Computed values

a-Al₂O₃ (7.2 OH/nm²), MoOCl4 adsorbed on a full inhibitor layer of (dimethylamino)trimethylsilane (bound by SiMe3(NMe2) + H* → SiC3H9* + C2H7N; 2.7 per nm²), less one molecule per cell,, in-plane cell area 1.11 nm² by r2SCAN+rVV10 (remark: not checked against measurements; one patch of a glass that a learned potential made; the slab has a lower form) → ΔE_ads for the molecularly adsorbed state (negative = stable) -0.83 eV
reaction Cu(hfac)2* → Cu(hfac)* + hfac* on Al-terminated θ-CuAl2(001) precovered with 3.8 CH3 per nm², 1.83 nm² cell, hfac: hexafluoroacetylacetonate by harmonic transition-state theory on optB88-vdW//rev-vdW-DF2 (remark: the same calculation in rev-vdW-DF2 missed its lab check on clean surfaces' barriers; the surface itself rearranges; it may split as it lands; the saddle has no imaginary mode on a rigid slab; the search may have missed a lower arrangement of the layer; may be too fast, as any rise to the separated fragments isn't counted) → log10 of the forward rate coefficient in s⁻¹ at 200 °C 10.3, log10 of the forward rate coefficient in s⁻¹ at 300 °C 10.7, log10 of the forward rate coefficient in s⁻¹ at 400 °C 10.9
combined attack of HF and H₃O⁺ on a Si(OH)₃-OSi(OH)₃ cluster representing SiO₂ with Si–O bond rupture in aqueous medium, explicit solvation by 3 extra waters, 1 molar etchant in preassociated form, associative channel by ωB97M-V/SMD//B3LYP-D4 (remark: this method missed its lab check) → in vacuo electronic energy contribution to the free energy of activation at 25 °C -119.2 kJ mol⁻¹, continuum solvation term of the activation Gibbs energy ΔG‡ at 25 °C 93.0 kJ mol⁻¹, zero-point correction to the Gibbs free energy barrier at 25 °C 21.5 kJ mol⁻¹, thermal enthalpy component of the free energy barrier at 25 °C -5.1 kJ mol⁻¹, contribution of the entropy of activation to ΔG‡ at 25 °C (−TΔS‡) 67.8 kJ mol⁻¹
gas-phase dissociative ionization e⁻ + SiH3(SiMe3) → SiH2(SiMe3) + H⁺ + 2 e⁻ by r2SCAN-D4//ωB97X-D3(BJ) (remark: not checked against measurements) → thermodynamic threshold energy at 0 K 17.17 eV
gallium mononitride, Ga_N, total magnetic moment 3 μB for q = +1 and 2 μB for q = 0 by r2SCAN meta-GGA (remark: such values missed their lab check) → 0 K emission peak width (FWHM) for capture of a VBM hole by the 0 charge state 0.37 eV
monoclinic gallium sesquioxide, La_Ga, 4i site, CN = 6 (O), d_avg = 2.00 Å, optimal growth limit for incorporation, with μ_La − μ_La(elemental) = -4.54 eV and μ_Ga − μ_Ga(elemental) = -0.17 eV by r2SCAN with HSE06 band edges (remark: not converged with the cell's size; not checked against measurements) → energy of formation for net charge 0 with the electron chemical potential at the VBM 2.47 eV, formation energy with the Fermi level at midgap 2.47 eV
an adlayer of TiCp on Al-terminated γ-TiAl(110), 1.83 nm² cell by optB88-vdW//rev-vdW-DF2 (remark: not checked against measurements) → average formation energy per adsorbate at a coverage of 2.7 nm⁻², relative to bulk Ti and gas-phase CH₄ and H₂ 3.77 eV
α-cristobalite SiO2(101) with 4.9 single silanols per nm², C atom (in C4H11OSi; bonded to 2 H, O and C) of the adsorbed product of the step O-H* + SiMe3(OEt) → O-SiMe2(OEt)* + CH4, coverage 0.61 per nm² by HSE06 ΔSCF on r2SCAN+rVV10 geometries (remark: not checked against measurements; the product may have lower forms) → core-level C 1s binding-energy shift (relative to C bonded to 2 H, O and C in gaseous SiMe3(OEt)) 0.65 eV